{"formula": "ScFe₄P₂", "sg": "P4₂/mnm", "case": "(001) surface, 5.3 Å thick", "xc": "PBEsol", "work function [eV]": 4.4}
{"formula": "Ir₃Rh", "sg": "I4/mmm", "case": "(100) surface, 3.8 Å thick", "xc": "HISS", "work function [eV]": 5.8}
{"formula": "Sc₂Ge", "sg": "P4/nmm", "case": "(100) surface, 10.1 Å thick", "xc": "PBEsol", "work function [eV]": 3.3}
{"formula": "Pt₂Ni", "sg": "I4/mmm", "case": "(001) surface, 11.0 Å thick", "xc": "rVV10", "work function [eV]": 5.8}
{"formula": "niobium gallium carbide", "sg": "R-3m", "case": "(11-20) surface, 6.2 Å thick", "xc": "HSE06", "work function [eV]": 3.6}
{"formula": "Mg₃Y₄Bi", "sg": "R-3m", "case": "(10-10) surface, 7.7 Å thick", "xc": "WC", "work function [eV]": 2.6}
{"formula": "Ta₃Mo", "sg": "Pmma", "case": "(100) surface, 9.2 Å thick", "xc": "r2SCAN+SOC", "work function [eV]": 4.8}
{"formula": "Sc₄Pd₂AuGa", "sg": "R-3m", "case": "(10-10) surface, 5.4 Å thick", "xc": "MS1", "work function [eV]": 3.4}
{"formula": "CoPdGe₂Si₂", "sg": "R3m", "case": "(11-20) surface, 4.0 Å thick", "xc": "SG4", "work function [eV]": 4.5}
{"formula": "MgLa2Y", "sg": "P4mm", "case": "(110) surface, 7.8 Å film", "xc": "PBEsol", "work function [eV]": 3.2}
{"formula": "In₂Te", "sg": "Cmcm", "case": "(010) surface, 6.5 Å thick", "xc": "HSE06", "work function [eV]": 4.5}
{"formula": "MgPd₅Zn₂", "sg": "I4/mmm", "case": "(100) surface, 4.1 Å thick", "xc": "PBEsol", "work function [eV]": 4.6}
{"formula": "FePdNi₄", "sg": "C2/m", "case": "(110) surface, 12.8 Å thick", "xc": "r2SCAN", "work function [eV]": 4.5}
{"formula": "MgAgSn", "sg": "I4/mmm", "case": "(110) surface, 6.8 Å thick", "xc": "N12", "work function [eV]": 3.8}
{"formula": "Hf3MnIr2", "sg": "P4/mmm", "case": "(110) surface, 6.9 Å film", "xc": "PBEsol", "work function [eV]": 4.2}
{"formula": "CoPt₂Ni", "case": "(100) film, ~9 Å slab cut parallel to {110} of the tetragonal parent structure, with Ru occupying the outermost Pt sites", "xc": "r2SCAN", "remark": "doubtful", "work function [eV]": 4.7}
{"formula": "YGeS", "sg": "I4/mmm", "case": "(100) surface, 3.7 Å film", "xc": "PBEsol", "work function [eV]": 4.5}
{"formula": "LaPdGeP", "sg": "P4/nmm", "case": "(100) surface, 6.2 Å thick", "xc": "HSE06", "work function [eV]": 3.6}
{"formula": "Co₃Zn", "sg": "R-3m", "case": "(11-20) surface, 3.8 Å thick", "xc": "HISS", "work function [eV]": 4.0}
{"formula": "ScPdAg", "sg": "Cmcm", "case": "(001) surface, 10.7 Å thick", "xc": "HSE06", "work function [eV]": 3.9}
{"formula": "BaNi₃", "sg": "R-3m", "case": "(11-20) surface, 4.1 Å thick", "xc": "PBEsol", "work function [eV]": 3.6}
{"formula": "VCoGe", "sg": "Pnma", "case": "(100) surface, 14.9 Å film", "xc": "HSE06", "work function [eV]": 4.0}
{"formula": "SrPd₂Si₂", "sg": "I4/mmm", "case": "(100) surface, 10.7 Å thick", "xc": "AM05", "work function [eV]": 3.4}
{"formula": "RuAgO₄", "sg": "P-1", "case": "(010) surface, 9.6 Å thick", "xc": "r2SCAN+D3(BJ)-ATM", "work function [eV]": 5.6}
{"formula": "MnNi5", "case": "(10-10) film, about 7 Å thick ({11-20} on the underlying hexagonal axes), with Pt for the outermost Ni", "xc": "HISS", "remark": "doubtful", "work function [eV]": 4.9}
{"formula": "LaPtAuSi₂", "case": "(100) film, film thickness ~11 Å, plane indexed on the ordered lattice", "xc": "HISS+SOC", "work function [eV]": 4.3}
{"formula": "GaAl₃N₃Sb", "sg": "P3m1", "case": "sheet, 2 ML", "xc": "HSE06", "remark": "doubtful", "work function [eV]": 4.7}
{"formula": "Al₂B₂P₃Sb", "sg": "R3m", "case": "(11-20) surface, 5.5 Å thick", "xc": "PBEsol", "work function [eV]": 5.1}
{"formula": "Ta₅Cr", "sg": "Cmmm", "case": "(100) surface, 9.2 Å thick", "xc": "HISS+SOC", "work function [eV]": 5.0}
{"formula": "Ca₂Rh₂Sb", "sg": "C2/c", "case": "(100) surface, 19.2 Å thick", "xc": "HSE06", "work function [eV]": 3.3}
{"formula": "TiCoAl₄", "case": "(010) film, approximately 10 Å thick, indexed in the ordered unit cell, with Ge on the outermost Al sites", "xc": "PBEsol", "work function [eV]": 4.4}
{"formula": "TiV₃", "sg": "Cmcm", "case": "(001) surface, 4.2 Å thick", "xc": "r2SCAN+rVV10", "work function [eV]": 3.8}